DFT results

LaRhGe (I41md) by rev-vdW-DF2 => density of states within about 0.2 eV of the Fermi level 0.614 states/eV per atom
Sr6Pt2Au (P-31m), (11-20) surface, 14.8 Å film by SOGGA (remark: doubtful) => density of states within about 0.2 eV of the Fermi level 0.539 states/eV per atom
AgInSn intermetallic (F-43m, no. 216), (110) slab, 4.7 Å film by hybrid DFT (HSE06) => density of states within about 0.2 eV of the Fermi level 0.416 states/eV per atom
Co2Sn3 (P63/mmc), (0001) surface, 6.3 Å film by DFT-PBEsol (remark: doubtful) => density of states within about 0.2 eV of the Fermi level 0.607 states/eV per atom
Ca3AgIn2 intermetallic (P4/mmm, no. 123), (110) slab, 10.5 Å film by rev-vdW-DF2 (remark: doubtful) => density of states within about 0.2 eV of the Fermi level 0.510 states/eV per atom
Ca3ZnAl3Sn2 intermetallic (P-62m, no. 189), (10-10) slab, 12.6 Å film by DFT-PBEsol => density of states within about 0.2 eV of the Fermi level 0.401 states/eV per atom
NbW2 intermetallic (Cmmm, no. 65), (100) slab, 9.6 Å film by DFT (r2SCAN) => density of states within about 0.2 eV of the Fermi level 0.826 states/eV per atom
NiAu2CuSn2 (Immm), (010) surface, 8.3 Å film by DFT-PBEsol (remark: doubtful) => density of states within about 0.2 eV of the Fermi level 0.442 states/eV per atom
ScAgGe (P-6m2), (11-20) surface, 10.8 Å film by hybrid DFT (HSE06) => density of states within about 0.2 eV of the Fermi level 0.335 states/eV per atom
MgY4Te5 (I4/m), (100) surface, 9.6 Å film by mBEEF => density of states within about 0.2 eV of the Fermi level 0.518 states/eV per atom
NiBi2 intermetallic (Pa-3, no. 205), (001) slab, 9.7 Å film by hybrid DFT (HSE06) => density of states within about 0.2 eV of the Fermi level 0.420 states/eV per atom
As2 Ni7 Te1 (I4/mmm, no. 139) by DFT (LDA) => density of states within about 0.2 eV of the Fermi level 0.724 states/eV per atom
Sc5PdGa4 intermetallic (P4/mmm, no. 123), (101) slab, 13.0 Å film by DFT (r2SCAN) => density of states within about 0.2 eV of the Fermi level 0.604 states/eV per atom
PtAg2 intermetallic (P-3m1, no. 164), (10-11) slab, 6.9 Å film by MGGAC => density of states within about 0.2 eV of the Fermi level 0.435 states/eV per atom
TaPd2Zn (P4/mmm), (110) surface, 4.0 Å film by mBEEF => density of states within about 0.2 eV of the Fermi level 0.744 states/eV per atom
NbCo3 intermetallic (R-3m, no. 166), (0001) slab, 14.4 Å film by DFT (r2SCAN) => density of states within about 0.2 eV of the Fermi level 0.466 states/eV per atom, spin polarisation near the Fermi level -49.94 %, largest spin moment on one atom 1.449 μB
yttrium palladium antimonide YPd2Sb, (11-20) thin film, about 11 Å thick (on the ordered crystal's own axes) by SG4 => density of states within about 0.2 eV of the Fermi level 0.590 states/eV per atom
VRh intermetallic (Cmmm, no. 65), (100) slab, 14.4 Å film by HISS => density of states within about 0.2 eV of the Fermi level 0.442 states/eV per atom
yttrium zirconium arsenide YZrAs (P4/nmm, no. 129), (100) slab, 4.1 Å film by AM05 => density of states within about 0.2 eV of the Fermi level 1.629 states/eV per atom
titanium bismuth nitride Ti6Bi2N (P-3m1, no. 164), (0001) slab, 4.8 Å film by HISS => density of states within about 0.2 eV of the Fermi level 0.602 states/eV per atom
Ta3Au intermetallic (P4/mmm, no. 123), (110) slab, 9.5 Å film by DFT-PBEsol (remark: doubtful) => density of states within about 0.2 eV of the Fermi level 0.935 states/eV per atom
yttrium zinc nickel germanide YZnNiGe2 (I-4m2, no. 119), (100) slab, 4.0 Å film by hybrid DFT (HSE06) (remark: doubtful) => density of states within about 0.2 eV of the Fermi level 0.199 states/eV per atom
Sc4RhPd3 (P4/mmm), (110) surface, 6.8 Å film by DFT-PBEsol (remark: doubtful) => density of states within about 0.2 eV of the Fermi level 0.690 states/eV per atom
Pd2Te3 (P-3m1), (10-10) surface, 10.6 Å film by DFT (r2SCAN) => density of states within about 0.2 eV of the Fermi level 0.316 states/eV per atom